Computed values

According to PET-OMAD-S (machine-learned potential), RhLiZnGa [Pm, No. 6] (1 + 1 superlattice) has a Debye temperature from elastic wave velocities of 348.3 K.